Simulation summary

formula & case & functional & remark & result \\
\hline
gas-phase ion-pair formation e⁻ + CMe4 → tBu⁺ + CH3⁻ + e⁻ & parent molecule: neopentane & B2GP-PLYP-D3(BJ)//ωB97X-D3(BJ) & not checked against measurements & thermochemical threshold energy at 0 K 10.32 eV \\
2nd TS of Si-O scission in SiO$_{2}$ wet etching (etchant HF, water solvent, cluster model Si(OH)$_{3}$-OSiH$_{3}$) & 6 further explicit waters, etchant at 1 mol/L, associative path; at this point: H transfer & B3LYP-D4/C-PCM & - & Si-O distance (bond to the leaving group) 1.867 Å; magnitude of the imaginary frequency 450 cm-1 \\
HfCl4 adsorbed on zinc-blende ZnS(110), with one H2S for each top Zn, a third of them split into SH and H & molecular adsorbate, areal density 0.82 nm⁻² & r2SCAN+rVV10 & at best metastable, as a reacted form is lower in r2SCAN+rVV10 & net Bader charge on the adsorbate -0.09 e; vacuum level shift on adsorption 0.74 eV \\
gas-phase reaction As(CF3)Cl2 → AsCl2 + CF3 & - & r2SCAN-D4//PBE0-D3(BJ) & - & bond dissociation enthalpy at 298 K 217.5 kJ/mol \\
conversion of surface-bound cyclo[C(CHCH$_{3}$)CHCHCHCHCH] to cyclo[C(CHCH$_{2}$)CHCHCHCHCH] by O adatoms, with OH* as co-product, on Mo(110) & - & RPBE//rev-vdW-DF2 & - & activation barrier from the separately adsorbed reactants 1.20 eV \\
Si0.5Ge0.5(100), with OH on each dimer's Si and H on its Ge, on alternate sides of the row & reaction OH* + aniline → NHPh* + H2O, 1.22 nm² supercell & optB88-vdW//r2SCAN+rVV10 & not checked against measurements; one random arrangement of the alloy & reaction energy (from the separated reactants to the adsorbed products) -0.59 eV; reaction energy (from the separated reactants to the separated products) 0.07 eV; desorption energy of the gaseous product 0.66 eV \\
diamond-cubic germanium & interstitial Mo atom & r2SCAN with HSE06 band edges & an unsure finite-size correction; a lower state may be missing; spin-orbit coupling matters here, and is left out; less sure for a partly filled d or f shell; this method missed its lab check & transition level above valence band (+1/0) 0.37 eV; transition level below conduction band (+1/0) 0.39 eV \\
interstitial O in amorphous In-Zn oxide (In:Zn = 1:1) & at a site where it rests at charge 0 as a peroxide ion, with O bonded to Zn at 1.99 Å, Zn at 2.16 Å, In at 2.21 Å, and O bonded to Zn at 2.12 Å, Zn at 2.19 Å, In at 2.30 Å, Fermi level at the conduction band minimum, against ½O2 & r²SCAN & a learned potential made the glass; not checked against measurements, and a related check on crystals missed; one site in one model & formation energy (charge 0) 0.72 eV; formation energy (charge -2) -0.02 eV \\
decomposition of *CCHCO to *CHC and *CO on CH$_{3}$C-modified Ir(111) (CH$_{3}$C coverage 4.8 nm⁻²) & surface cell area 1.03 nm² & harmonic transition-state theory on optB88-vdW//rev-vdW-DF2 & the same calculation in rev-vdW-DF2 missed its lab check on clean surfaces' barriers & log10 of the forward rate constant in s⁻¹ (200 °C) 4.9; log10 of the forward rate constant in s⁻¹ (300 °C) 6.5; log10 of the forward rate constant in s⁻¹ (400 °C) 7.6; log10 of the backward rate constant in s⁻¹ (300 °C, per site at unit coverages) 4.6 \\
MoNF$_{4}$* + H* → MoNF$_{3}$* + HF* on the Mo/N-terminated β-Mo$_{2}$N(001) surface & - & RPBE//rev-vdW-DF2 & - & activation barrier from the separately adsorbed reactants 1.48 eV \\
amorphous In-Ga-Zn-O (In:Ga:Zn = 5:1:6) & In atom (neighbours O at 2.10, 2.13, 2.15, 2.17 and 2.20 Å; nearest metal In at 3.09 Å; 4.79 Å from the defect) at an O vacancy (charge +1; the missing O was bonded to 1 In and 3 Zn; nearest metals In at 1.6 Å, Zn at 2.0 Å, Zn at 2.2 Å, Zn at 2.6 Å and Zn at 3.0 Å) & r²SCAN & a learned potential made the glass; this form is never the stable one in HSE06 & net s spin on the atom (in its PAW sphere) 0.002 electrons; net p spin on the atom (in its PAW sphere) 0.001 electrons; net d spin on the atom (in its PAW sphere) 0.001 electrons \\
polar orthorhombic (Pca21) Hf0.5Zr0.5O2 & (011) film at -3% biaxial strain, one quasi-random Hf16Zr16O64 cell & DFT-LDA & not checked against measurements & calculated band gap 3.96 eV \\